We ran r²SCAN+rVV10//rev-vdW-DF2 on Ru(cod)(CO)3 adsorbed on Ru(0001) precovered with 1.3 cod per nm² (1.59 nm² cell, cod: 1,5-cyclooctadiene) (remark: the same calculation in rev-vdW-DF2 missed its lab check on clean surfaces; an adsorbed state may be short-lived) and found that its binding energy to the surface (negative if bound) is -4.76 eV.